Computed values

- rhombohedral NiBi₂Se (R3̄m): GGA-PBEsol magnetic moment 0.00 μB/atom
- orthorhombic Li₃YBi₂ (Pmn2₁): r2SCAN+rVV10 magnetic moment 0.00 μB/atom
- NdRe2Si2 (Imma): r²SCAN (remark: 4f moments left out) magnetic moment 0.00 μB/atom
- monoclinic ThCBr (C2/m): r2SCAN+rVV10 magnetic moment 0.00 μB/atom